{"formula": "GaS", "sg": "P-6m2", "xc": "revPBE", "mean electron effective mass [m_e]": 0.54}